Calculated properties

rhombohedral LaMo$_6$Se$_8$ (R-3, rhombohedral), (01-12) face, a half layer of Se termination above Mo | DFT (r2SCAN) | work function Φ: 5.01 eV
tetragonal UMn$_2$Si$_2$ (I4/mmm, tetragonal), (101) face, U termination above Mn | DFT (r2SCAN) | work function Φ: 2.68 eV
tetragonal Ba$_6$ZnAl (I4/mmm, tetragonal), (101) face, a half layer of Zn termination above Ba | DFT (r2SCAN) | work function Φ: 2.23 eV
YCuSi (P63/mmc), (10-12) surface, ending in CuSi over 2 Y | DFT (r2SCAN) | work function Φ: 3.23 eV
Zr8Pd3Zn (P4/mmm), (100) surface, ending in half a plane of Zr4Pd2 over Zr4PdZn | DFT (r2SCAN) | work function Φ: 3.65 eV
trigonal Zr$_6$CO (P-31c, trigonal), (0001) face, O termination above 3 Zr | DFT (r2SCAN) | work function Φ: 3.82 eV
AgIn3As2Se2 (P-4m2), (101) surface, ending in As over In and Se | r2SCAN+rVV10 | work function Φ: 5.55 eV
trigonal BaIr$_2$O$_6$ (P-31m, trigonal), (10-10) face, a half layer of Ir termination above a half layer of O, a half layer of O, a half layer of Ir and BaO$_2$ | DFT (r2SCAN) | work function Φ: 5.89 eV
tetragonal TiAl$_3$ (I4/mmm, tetragonal), (101) face, a half layer of Al termination above Al, Al, Ti, Al, Al, Al and Ti | DFT (r2SCAN) | work function Φ: 4.42 eV
tetragonal Cr$_5$B$_3$ (I4/mcm, tetragonal), (110) face, B termination above Cr$_4$B$_2$ | DFT (r2SCAN) | work function Φ: 5.03 eV [measured: Cr5B3 (I4/mcm): work function 2.72 eV (thermionic emission)]
cubic Ta$_4$CN$_3$ (Pm-3m, cubic), (221) face, CN (out of Ta$_2$CN) termination above Ta$_2$N$_2$ | DFT (r2SCAN) | work function Φ: 4.87 eV
orthorhombic HfMnSi (Pnma, orthorhombic), (001) face, Mn termination above Si | DFT (r2SCAN) | work function Φ: 4.14 eV